crystal; system; method; remark; NQCC C_Q for ²H [MHz]; asymmetry parameter of the nuclear quadrupole interaction
a-InGaZnO (In:Ga:Zn = 3:2:1); "H atom (of a hydroxyl; nearest O at 0.979 and 1.93 Å; its O has In at 2.10 Å (which has 5 O), Zn at 2.17 Å (5 O), In at 2.41 Å (4 O)) at interstitial H (charge -1; as a hydroxyl; nearest metals Zn at 2.3 Å, In at 2.5 Å, Ga at 2.6 Å, In at 2.8 Å and In at 3.4 Å)"; HSE06 on r²SCAN geometries; "such values missed their lab check, which had only other elements; a learned potential made the glass; it may ionize in a larger cell; metals trap two of the electrons, and in HSE06 such forms are almost never as stable as charge +1"; 0.259; 0.01